{"formula": "CoSb2", "sg": "Pnnm", "xc": "DFT-PBE", "mean density of states in a window of roughly ±0.2 eV centred on EF [states/eV per atom]": 0.307}
{"formula": "Mg2ZnSSe2", "sg": "I-4m2", "xc": "DFT-PBE", "crystal density [g/cm3]": 3.433, "nearest-neighbor distance averaged over all atoms [angstrom]": 2.487, "cell length a [angstrom]": 4.108, "c-axis length [angstrom]": 17.42, "⟨dNN⟩ (Mg site, 4-fold coordination) [angstrom]": 2.528}